First-principles data

Formula	Case	Theory	Remark	Isotropic ²⁹Si hyperfine coupling a [MHz]	Axial ²⁹Si hyperfine coupling b (A∥ = a + 2b) [MHz]
4H-carborundum	Au_Si defect, 4H polytype, charge +1, spin 1, on the hexagonal site of Si, about Cs symmetry, nucleus: Si with 4 C at 1.86 to 1.89 Å, 3.78 Å from the atom with the most spin, mean of 2 alike	r2SCAN on HSE06 geometries	the ground state is unsure; the isotropic part lacks core polarization	9.42	-0.16